DFT results

We ran r2SCAN+rVV10 on monoclinic Hg1 Mg1 Se1 Te1 (Cm) (remark: doubtful: it includes the strain energy of another functional's geometry) and found that its ΔH_mix relative to MgHgSe2 (Cm) and MgHgTe2 (Cm) is -10.68 meV per atom.